{"formula": "Mn₃Fe₂Co₂ intermetallic", "sg": "No. 160", "case": "+1% biaxial strain in the (0001) plane, other dimensions held", "xc": "MEAM (force field)", "total energy per atom referenced to zero strain [meV/atom]": 2.699, "half-trace of the in-plane stress tensor (compression negative) [GPa]": 3.595}